{"compound": "hexagonal lanthanum bromide", "system": "O incorporated on the Br sublattice, 16.7% O-doped", "method": "PBEsol", "net spin magnetisation per cell [μ_B]": 1, "largest atomic spin magnetic moment [μ_B]": 0.374}
{"compound": "silica (SiO2)", "space_group": "P2_1/c", "system": "B incorporated on the Si sublattice (site 3 of 4), 1-in-16 replacement", "method": "LDA", "net spin magnetisation per cell [μ_B]": 1, "largest atomic spin magnetic moment [μ_B]": 0.289}
{"compound": "TiZrHfS6", "space_group": "P3m1", "system": "N incorporated on the S sublattice (site 1 of 6), 1-in-24 replacement", "method": "rVV10", "remark": "doubtful", "net spin magnetisation per cell [μ_B]": 0.319, "largest atomic spin magnetic moment [μ_B]": 0.042}
{"compound": "Ag2CaGeF8", "space_group": "Cmmm", "system": "neutral antisite Ge on the Ag sublattice, calculated in a cell of 24 atoms", "method": "WC", "remark": "doubtful", "net spin magnetisation per cell [μ_B]": 0.333, "largest atomic spin magnetic moment [μ_B]": 0.095}
{"compound": "PbB2ZrO6", "space_group": "R-3", "system": "Ga incorporated on the Pb sublattice, 1-in-7 replacement", "method": "PBEsol", "net spin magnetisation per cell [μ_B]": 1, "largest atomic spin magnetic moment [μ_B]": 0.361}
{"compound": "PtHf2S3Se3", "system": "Bi incorporated on the Se sublattice (site 1 of 3) in a sheet, 1-in-9 replacement", "method": "HSE06", "remark": "doubtful", "net spin magnetisation per cell [μ_B]": 0.000, "largest atomic spin magnetic moment [μ_B]": 0.000}
{"compound": "Ga7Te10", "space_group": "R32", "system": "Mo substituting for Te (site 2 of 5), 1 in 20", "method": "LDA", "net spin magnetisation per cell [μ_B]": 4, "largest atomic spin magnetic moment [μ_B]": 2.985}
{"compound": "WMg2SrN4", "space_group": "Pmn2_1", "system": "neutral Mg vacancy, calculated in a cell of 32 atoms", "method": "r²SCAN+D3(BJ)", "net spin magnetisation per cell [μ_B]": 2, "largest atomic spin magnetic moment [μ_B]": 0.333}
{"compound": "Tl4Br3At", "space_group": "Cmmm", "system": "Hg incorporated on the Tl sublattice (next to 2 At and 4 Br), 1-in-16 replacement", "method": "PBEsol", "remark": "doubtful", "net spin magnetisation per cell [μ_B]": 0.333, "largest atomic spin magnetic moment [μ_B]": 0.115}
{"compound": "CuYSrSeTe2", "space_group": "Cmcm", "system": "Ni incorporated on the Cu sublattice, 1-in-6 replacement", "method": "PBEsol", "remark": "doubtful", "net spin magnetisation per cell [μ_B]": 0.226, "largest atomic spin magnetic moment [μ_B]": 0.140}
{"compound": "Bi2O2Se", "space_group": "I4/mmm", "system": "Ru substituting for Bi, 10% Ru", "method": "PBEsol", "net spin magnetisation per cell [μ_B]": 1, "largest atomic spin magnetic moment [μ_B]": 0.656}
{"compound": "lanthanum scandate (LaScO3)", "space_group": "P-6m2", "system": "neutral La vacancy, calculated in a cell of 45 atoms", "method": "r2SCAN", "net spin magnetisation per cell [μ_B]": 3, "largest atomic spin magnetic moment [μ_B]": 0.146}
{"compound": "monocalcium aluminate (CaAl2O4)", "space_group": "P2_1/m", "system": "Mo incorporated on the Ca sublattice, 1-in-4 replacement", "method": "LDA", "net spin magnetisation per cell [μ_B]": 4, "largest atomic spin magnetic moment [μ_B]": 3.705}
{"compound": "scandium dioxide (ScO2)", "space_group": "C2/m", "system": "Zr incorporated on the Sc sublattice, 1-in-8 replacement", "method": "WC", "net spin magnetisation per cell [μ_B]": 1, "largest atomic spin magnetic moment [μ_B]": 0.221}
{"compound": "monoclinic tungsten(VI) oxide", "space_group": "P2_1/c", "system": "Sc incorporated on the W sublattice (site 1 of 2), 1-in-8 replacement", "method": "vdW-DF2", "remark": "doubtful", "net spin magnetisation per cell [μ_B]": 3.003}
{"compound": "Sr2Cs2PAs", "space_group": "P4mm", "system": "neutral Sr vacancy, calculated in a cell of 24 atoms", "method": "PBEsol", "net spin magnetisation per cell [μ_B]": 1.922, "largest atomic spin magnetic moment [μ_B]": 0.281}